Computed values

* ZnTa2O6 (space group C2/m): MS-B86bl (remark: doubtful) m_h* (harmonic average over directions) 1.843 mₑ